Computed values

clean (0001) surface of ruthenium in comparison with amorphous HfO$_2$ bearing 6.7 OH per square nanometer, initial uptake of tricarbonyl(trimethylenemethane)ruthenium after the inhibitor 3-hexyne (100 Pa; a full layer wherever it stays), P$_{prec}$ = 10 Pa by transition-state theory on rev-vdW-DF2//r²SCAN+rVV10 (no better than guessing on published processes) (remark: this method missed its lab check on sticking probabilities; first steps on ideal surfaces, not a film's selectivity; one patch of a glass that a learned potential made; the limits are for a further step that takes 1 s or no time; this approach missed its lab check on selectivity; uptake on Ru(0001) is rough) -> lower limit of log10 of the uptake rate on Ru(0001) over that on HfO2 (150 °C) -12.3, lower limit of log10 of the uptake rate on Ru(0001) over that on HfO2 (250 °C) -9.9, lower limit of log10 of the uptake rate on Ru(0001) over that on HfO2 (350 °C) -8.2, upper limit of log10 of the uptake rate on Ru(0001) over that on HfO2 (150 °C) -9.9, upper limit of log10 of the uptake rate on Ru(0001) over that on HfO2 (250 °C) -7.5, upper limit of log10 of the uptake rate on Ru(0001) over that on HfO2 (350 °C) -6.4